Calculated properties

crystal, symmetry, system, method, result
Li₁₀Au₃Zn₄GaAl₂As₁₀, C222, -, HSE06, formation energy -0.56 eV/atom
BaNd₂PdO₅, P4/mbm, -, r2SCAN, ρ 7.51 g/cm^3; E_compound − E_competing phases -36 meV per atom
MgCoIn₂, P4₂/mnm, -, PBEsol, modulus of rigidity 44 GPa; Young's modulus 113 GPa
Zn2AuAlTe4, I-42m, -, r2SCAN, magnetization M 0.00 Bohr magnetons per atom
tetragonal BaTiO3, P4mm, -, r2SCAN, magnetization M 0.00 Bohr magnetons per atom
Sc₂Hf₅N₈, I4/mmm, -, "r2SCAN, from the optical spectrum", Drude plasma frequency 5.09 eV
(011̄8) CsNdCuTe₃ surface, R3m, -, r2SCAN+rVV10, E_surf 0.36 J m⁻²
Nd2Zn5Ge3, Amm2, -, r2SCAN, mean atomic volume 18.8 Å3/atom
Ba₆Pt₂TlBi, Amm2, spin-orbit: if heavy, "Eliashberg theory (on r2SCAN's linear response, with PBEsol's spin-orbit correction)", "r2SCAN superconducting transition temperature from isotropic Eliashberg theory including any spin-orbit correction 0.0 K; anisotropic Migdal–Eliashberg critical temperature Tc (r²SCAN, SOC-corrected where applicable) 0.0 K; r2SCAN e-ph coupling parameter λ (incl. SOC correction, if any) 0.26; α²F-weighted log-average phonon energy from r2SCAN, including any correction for SOC 5.9 meV; Sommerfeld coefficient γ (r2SCAN, SOC-corrected where applicable) 14.76 mJ/(mol K²); twice the first moment of the Eliashberg function α²F(ω) 13 meV²"
Ca₃AuN, R3̄c, -, r2SCAN, ρ 4.96 g/cm^3; atomisation energy per atom 3.74 eV/atom; electronic DOS g(EF) 0.525 per eV per atom
YCu₂Si₂, I4/mmm, spin-orbit: if heavy, "phonons alone in r2SCAN, at 300 K", "phonon-limited electrical resistivity at 300 K (r2SCAN, including any spin-orbit correction) 9.88 μΩ-cm; r2SCAN electron mean free path at 300 K, including any spin-orbit correction 17.0 nm"
Ca₂Pd₄Sn₃, Cmce, -, r2SCAN, formation energy -0.74 eV/atom
YTa2N4, Cmcm, -, r2SCAN, formation energy -1.57 eV/atom
Be3SiAs2Te2, Cmm2, -, HSE06, calculated smallest valence-to-conduction band separation at the same k-point 1.02 eV
Pb₂SeS, R3̄m, temperature: 300, Boltzmann equation in r2SCAN, average phonon broadening relative to mode frequency at 300 K from the BTE with the r2SCAN functional 11.29 %
Hf₇SnO₁₆, I4̄m2, -, PBEsol, mean atomic volume 11.0 Å3/atom